DFT results

GaAlN$_{2}$ (space group P3m1, #156) by PBEsol+D3 -> Debye temperature from elastic wave velocities 727.0 K
CuAl (space group R-3m, #166) by r²SCAN -> Debye temperature from elastic wave velocities 417.4 K
Si$_{3}$Ge (space group P-4m2, #115) by PBE -> Debye temperature from elastic wave velocities 523.1 K
InGa$_{4}$AlSb$_{6}$ (space group Cm, #8) by PET-OMat-S (machine-learned potential) -> Debye temperature from elastic wave velocities 234.8 K
TiTaSi$_{2}$ (space group P4/mmm, #123) by PBEsol -> Debye temperature from elastic wave velocities 345.2 K
wurtzite mercury telluride (space group P6$_{3}$mc, #186) by PBEsol+D3(BJ) -> Debye temperature from elastic wave velocities 119.7 K; vs experimental value: HgTe (F-43m): Debye temperature = 147 K
SnSi$_{3}$CGe$_{3}$ (space group Cm, #8) by MACE-MPA-0 (machine-learned potential) -> Debye temperature from elastic wave velocities 286.4 K
LaSc2S4Br (space group P4/mmm) by r²SCAN -> Debye temperature from elastic wave velocities 253.8 K
LiNb$_{2}$O$_{5}$ (space group Cmmm, #65) by PBEsol -> Debye temperature from elastic wave velocities 593.6 K
TiMoN$_{2}$ (space group Pmm2, #25) by PBEsol -> Debye temperature from elastic wave velocities 894.2 K
NaAgH$_{2}$O$_{2}$ (space group P2$_{1}$2$_{1}$2, #18) by PBEsol -> Debye temperature from elastic wave velocities 251.7 K
monoclinic Ba$_{2}$BiTaO$_{6}$ by MACE-MPA-0+D3(BJ) (machine-learned potential) -> Debye temperature from elastic wave velocities 305.6 K